DFT results

## lanthanum dititanate (Cmc21), -2.4% uniaxial strain along [010]
PET-OMat-S+D3(BJ) (machine-learned potential) results
strain energy Es: 4.460 meV/atom
tension-positive uniaxial stress: -4.644 GPa

## indium gallium aluminum nitride InGaAlN3 (Cc)
DFT (PBEsol) results
remark: doubtful
mh* (harmonic average over directions): 0.418 m₀

## TiCoZn2 (Fm-3m)
DFT (PBE) results
remark: without LO-TO splitting
highest optical phonon frequency at Γ: 283 cm⁻¹

## molybdenum monoarsenide (P63/mmc)
DFT (PBEsol) results
DOS near EF (about ±0.4 eV): 0.508 states/eV per atom

## gold gallium telluride AuGaTe2 (P3m1), +2% biaxial strain in the (0001) plane
DFT-LDA results
average volume per atom: 30 Å³/atom

## lead zinc nitride PbZn2N2 (P2/m)
PET-OMat-S (machine-learned potential) results
lowest zone-centre optic mode frequency (negative when imaginary): -237.6 cm⁻¹

## calcium ruthenium tin oxide Ca2RuSnO6 (I4/m)
DFT (PBEsol) results
volumetric mass density: 5.482 g/cc
mean NN distance: 2.072 Å
unit-cell parameter a: 5.471 Å
lattice parameter c: 8.014 Å
average nearest-neighbor distance at the 8-coordinate Ca site: 2.578 Å

## Zr4MgGeC2 (P-6m2)
r²SCAN+rVV10 results
DOS near EF (about ±0.2 eV): 0.508 states/eV per atom

## Fe2PbGeI2, isolated sheet, on the lattice of Al2PbGeI2
DFT (PBE) results
remark: doubtful
work function: 4.2 eV

## ordered Hg0.75Zn0.25Te (P-4m2), +1.2% biaxial strain in the (001) plane
PET-OMAD-S (machine-learned potential) results
lowest zone-centre optic mode frequency (negative when imaginary): 14.21 cm⁻¹

## intermetallic YPtGa (P-62m)
WC results
formation energy: -1.1 eV/atom

## Cs2LiFeF6 (P-3m1)
PBE+U results
remark: without LO-TO splitting
highest optical phonon frequency at Γ: 537 cm⁻¹

## NaCl-type barium oxide
MACE-MPA-0+D3(BJ) (machine-learned potential) results
average volume per atom: 21 Å³/atom

## Al2NP (Pmc21)
DFT (PBEsol) results
average volume per atom: 15 Å³/atom

## potassium hexafluorotitanate (P-3m1), +3% shear strain between [11-20] and [1-100]
DFT (PBEsol) results
static relative permittivity: 10

## intermetallic Mo2Cr (P-3m1)
WC+SOC results
calculated band gap Eg: 0.0 eV